First-principles data

monoclinic ordered PtGe0.25Si0.75 (Pm); DFT-PBE; energy of formation -0.61 eV per atom
C14 CrBe2 (10-10) surface, film 7.3 angstroms in thickness; DFT-PBE (remark: doubtful); work function 4.64 eV
monoclinic BiSbSe2Te (P2/m); PBEsol+D3(BJ) (remark: doubtful: it includes the strain energy of another functional's geometry); energy of formation -0.26 eV per atom
ScBiSTe2, point defect Zn_Sc in a sheet, dopant: Zn, 25%; DFT-PBE (remark: doubtful); work function 5.71 eV
ScCo2Si2 (I4/mmm), (100) surface, 5.6 Å film; DFT-PBEsol; mean distance to the nearest neighbour 2.328 Å; distance between the film's outermost nuclei 3.932 Å; shortest distance between two atoms 2.176 Å
monoclinic Al6CuRu2 (100) surface (C2/m), film 16.7 angstroms in thickness; DFT-r2SCAN; density of states within about 0.2 eV of the Fermi level 0.307 states/eV per atom
monoclinic ordered CsMgBr0.5ClI1.5 (Pm); DFT-r2SCAN; calculated band gap 4.54 eV
trigonal ordered In0.5Ga0.5P (P3m1); DFT-PBEsol; energy of formation -0.26 eV per atom
cubic spinel zinc gallate, neutral point defect V_Zn, 28-atom supercell, referenced to the pure elements; DFT (LDA) (remark: doubtful: it includes the strain energy of another functional's geometry); defect formation energy 7.18 eV
rhombohedral Hf5CN4 (R-3m), neutral point defect V_Hf (site 3 of 3), 30-atom supercell, referenced to the pure elements; DFT-PBE; defect formation energy 4.57 eV
rock-salt titanium carbide (110) surface, film 9.1 angstroms in thickness; WC; calculated band gap 0.00 eV
monoclinic GeSi2N4 (Pm); DFT-PBE; calculated widest gap near the Fermi level 3.746 eV; calculated gap between filled and empty levels 3.746 eV